We ran DFT (r2SCAN) on tetragonal ZrCu4Ge2 [P4_2/mnm, no. 136] and found that its absorptive part of the interband relative permittivity at 3 eV is 16 and its absorptive part of the interband relative permittivity at 5 eV is 9.4.